Simulation summary

Q: What does r2SCAN meta-GGA give for TaNi3 deposited on BP(001)?
A: The interface energy is 1.40 J/m².

Task: estimate the r2SCAN with HSE06 band edges result for PdTe2 deposited on SiGe(110) (remark: this method failed its lab check).
Answer: electron barrier 0.62 eV and hole barrier 0.41 eV

Q: What does dielectric-dependent PBE0 give for the a-Be0.8Ta0.2O1.3/GaN heterojunction (remark: a learned potential made the glass)?
A: The calculated insulator gap is 6.942 eV.

Q: What does r2SCAN meta-GGA give for Ta3Cr/a-ZrO2 (remark: a learned potential made the glass)?
A: The work function of the parted electrode is 3.983 eV and the unrelaxed work of separation is 3.498 J/m².

Task: estimate the r2SCAN with hybrid band edges result for the a-Ti0.7Zr0.3O2/4H-SiC heterojunction (remark: a learned potential made the glass).
Answer: hole barrier 1.95 eV

Q: What does r2SCAN+rVV10 give for monoclinic ZrO2(11-1) with a tetragonal NbTe4(100) overlayer (remark: this method failed a lab check: work of separation)?
A: The work of separation is 0.42 J/m².

Task: estimate the r2SCAN+rVV10 with HSE06 band edges result for cubic CaO(100) with a cubic Sc2O3(100) overlayer.
Answer: valence offset (film less substrate) -0.62 eV and conduction offset (film less substrate) -0.25 eV

Task: estimate the r2SCAN+rVV10 result for orthorhombic Si2N2O(110) with a TiSi2(010) (Cmcm) overlayer (remark: this method failed a lab check: work of separation).
Answer: work of separation 2.66 J/m²